1. platinum(II) iodide (PtI2) (C2/m): r2SCAN+rVV10 net moment 0.0 μB per atom